Q: What does TM give for orthorhombic MgFePdPt in Pmmm?
A: The total magnetic moment per atom is 0.88 μB/atom.

Q: What does PBEsol give for rhombohedral NaGdSe₂ in R3̄m?
A: The single-crystal elastic constant C44 is 22.47 GPa, the maximum site-projected spin moment is 6.774 Bohr magnetons, the Poisson's ratio (Voigt–Reuss–Hill average) is 0.240, the longitudinal sound velocity vl (polycrystalline) is 3.640 km/s, the transverse elastic wave velocity in the polycrystal is 2.129 km/s and the Debye temperature ΘD from the average sound velocity is 239.0 K.

Task: estimate the TPSS result for tetragonal Cr₂Rh₃ in I4/mmm (+6.75% [110]/[001] shear strain).
Answer: density of states within about 0.2 eV of the Fermi energy 0.996 states/eV per atom

Task: estimate the r2SCAN result for orthorhombic Co₃NiAl₆ in Amm2 (constrained to the Ru₃NiAl₆ lattice).
Answer: density of states within about 0.2 eV of the Fermi energy 0.190 states/eV per atom, near-EF spin polarization 21.03 % and maximum site-projected spin moment 1.212 Bohr magnetons

Task: estimate the TASK result for RuCu5Pd3 in Imm2.
Answer: calculated bandgap energy 0.00 eV

Task: estimate the r2SCAN result for cubic BeHg₃S₄ in P4̄3m.
Answer: volume per atom 22.5 Å3/atom

Q: What does PBEsol give for orthorhombic LuSc₃In₂F₁₄ in Imm2?
A: The volume per atom is 14.6 Å3/atom.

Task: estimate the PBEsol result for rhombohedral Sr₂CoGe in R3m (uniaxial [0001] strain of +1%) (remark: doubtful).
Answer: average band velocity magnitude at EF 2.621 10⁵ m/s

Q: What does PBEsol give for tetragonal CoCuAl in I4mm?
A: The density of states within about 0.2 eV of the Fermi energy is 0.497 states/eV per atom, the average band velocity magnitude at EF is 3.764 10⁵ m/s, the Voigt–Reuss–Hill shear modulus is 80.51 GPa, the Hill-averaged Young's modulus is 209.3 GPa, the single-crystal elastic constant C11 is 239.8 GPa and the single-crystal elastic constant C12 is 138.4 GPa.

Q: What does LAK give for orthorhombic CIN in Pmmn (at 1.5 GPa)?
A: The calculated minimum direct band gap is 4.265 eV.

Q: What does MN12-SX give for LaAuO2 in Pnnm?
A: The calculated minimum direct band gap is 3.453 eV.

Q: What does optB88-vdW give for AgAl2S4 in P-42m (+1.5% biaxial strain in the (001) plane)?
A: The density of states within about 0.2 eV of the Fermi energy is 0.640 states/eV per atom, the energy relative to the unstrained structure is 2.729 meV per atom and the half-trace of the in-plane stress tensor (compression negative) is 1.193 GPa.